reaction Ni(CH3CH(CH3)NC(CH3)NC(CH3)CH3)* → Ni* + CH3CH(CH3)NC(CH3)NC(CH3)CH3* on Ni-terminated δ-Ni2Si(100) (axes b < a < c) by harmonic transition-state theory on RPBE//rev-vdW-DF2 → log10 of the forward rate constant in s⁻¹ at 200 °C 8.5, log10 of the forward rate constant in s⁻¹ at 300 °C 9.2, log10 of the forward rate constant in s⁻¹ at 400 °C 9.7, log10 of the reverse rate coefficient in s⁻¹ per surface site at 300 °C, for unit coverages of the reacting species 10.4
cubic boron arsenide (F-43m), molybdenum-on-boron substitution, using elemental reference phases for the atomic chemical potentials by rev-vdW-DF2 with HSE06 band edges (remark: not checked against measurements) → ΔHf (EF = E_VBM + Eg/2) 4.71 eV, q minimizing the formation energy E_f(q) at EF = Eg/2 above the VBM 0.00 e
amorphous Al2O3 with 7.2 OH per 100 Å² of surface, MoO2Cl2 adsorbed on a full inhibitor layer of methanethiol (bound by MeSH + OH* → CH3S* + H2O; 4.5 per nm²), less one molecule per cell,, 1.11 nm² supercell, gas pressure 10 Pa by transition-state theory on r2SCAN+rVV10 (remark: not checked against measurements; one patch of a glass that a learned potential made; the slab has a lower form; with estimated vibrations) → log10(equilibrium coverage) of the molecularly adsorbed species at 400 °C, as a fraction of sites and with reactions neglected -4.7
amorphous Ru50Ta50 with one Ta atom replaced by In, unweighted average over sites by PBEsol on r2SCAN geometries (remark: not checked against measurements; a learned potential made the glass; only 2 sites gave a value) → substitutional formation energy referenced to bulk In and bulk Ta 0.79 eV
gas-phase dissociative electron attachment e⁻ + Hf(NMe2)2(OEt) → Hf(NMe2)(OEt)⁻ + NMe2 by r2SCAN-D4//ωB97X-D3(BJ) (remark: not checked against measurements) → thermochemical threshold Eth(0 K) 3.60 eV
amorphous InGaZnO4, Ga atom (bonded to 4 O; 3.96 Å from the defect) at an O vacancy holding one H (charge +1; as H on metal; the missing O was bonded to 2 Ga and 1 Zn; nearest metals Zn at 2.2 Å, Ga at 2.2 Å, Ga at 2.4 Å, Zn at 2.8 Å and Ga at 3.2 Å) by LAK on r2SCAN geometries (remark: such values missed their lab check; a learned potential made the glass) → ⁷¹Ga quadrupolar coupling constant C_Q -11.6 MHz
amorphous oxide with a metal composition of In:Ga:Zn = 1:3:2, O atom (bonded to 1 In, 1 Ga and 2 Zn; 2.79 Å from the defect) at an O vacancy holding one H (charge -1; as H on metal; the missing O was bonded to 1 In, 1 Ga and 1 Zn; nearest metals Zn at 1.5 Å, Ga at 1.6 Å, In at 2.4 Å, Ga at 3.1 Å and Zn at 3.3 Å) by r2SCAN (remark: not checked against measurements; a learned potential made the glass; the structure isn't a minimum in HSE06; metals trap two of the electrons, and in HSE06 such forms are almost never as stable as charge +1; without the cell's charged background, about 0.2 eV higher per unit of positive charge; with the core hole its sign may differ) → O 1s binding energy shift in the initial-state approximation, relative to the O mean in the pristine film 0.12 eV, defect-induced initial-state shift in the O 1s binding energy of the same atom -0.02 eV
second transition state in the aqueous oxidation of the Ga-Sb bond of Ga(OH)2(H2O)-SbH2 (a cluster model of GaSb) by H2O2, 3 further explicit waters, etchant at 1 mol/L, multistep oxidation; at this point: Ga-O forms, Sb-O forms, Ga-Sb breaks and O-O breaks by ωB97M-V/SMD//B3LYP-D4 (remark: probably too high, as this functional overestimates saddles with a long O-O bond) → Ga-Sb Wiberg bond order (bond to the leaving group) 0.75, IAO partial charge of the central Ga 1.05 e, IAO atomic charge on the departing Sb atom 0.23 e, Wiberg index of the developing Ga···O bond 0.04
C on O's site in a stack of monoclinic HfO2(001) between TaN(001) electrodes, 2.2 Å from the outermost atomic plane of the electrode at interface 1, coordinated by 2 Hf and 1 Ta, 7.5×10¹³ cm⁻² by LAK (remark: one site in one model; unstable Bader basins) → number of electrons transferred from the defect to the electrode (Bader) -0.66, Bader effective charge of the C atom (negative = electrons gained) -1.98 e
amorphous In2O3, O atom (bonded to 3 In at 2.02 to 2.06 Å), pristine structure from quench run 2 by LAK on r2SCAN geometries (remark: such values missed their lab check; a learned potential made the glass) → C_Q(¹⁷O) 5.07 MHz
the aqueous cleavage of the Si-N bond of Si(OH)3-N(SiH3)2 (a cluster model of silicon nitride) by water (helped by H2PO4⁻), 3 further explicit waters, etchant at 1 mol/L, associative path by ωB97M-V/SMD//B3LYP-D4 (remark: this method missed its lab check; ωB97M-V's Si-N barriers are far below those from measured etch rates) → gas-phase electronic contribution to the activation free energy at 25 °C -40.4 kJ/mol, ΔΔG‡_solv (continuum model, 25 °C) 56.6 kJ/mol, vibrational zero-point term in the activation Gibbs energy at T = 25 °C 7.8 kJ/mol, thermal enthalpy correction to ΔG‡ (excluding ZPE) at 25 °C -2.1 kJ/mol, contribution of the entropy of activation to ΔG‡ at 25 °C (−TΔS‡) 60.3 kJ/mol
Al(N(CH3)2)3F* → Al(N(CH3)2)3* + F* on the Al/Ir-terminated IrAl(110) surface by harmonic transition-state theory on RPBE//rev-vdW-DF2 → log10 of the forward rate constant in s⁻¹ at 200 °C 7.0, log10 of the forward rate constant in s⁻¹ at 300 °C 8.2, log10 of the forward rate constant in s⁻¹ at 400 °C 9.1, log10 of the reverse rate coefficient in s⁻¹ per surface site at 300 °C, for unit coverages of the reacting species 4.9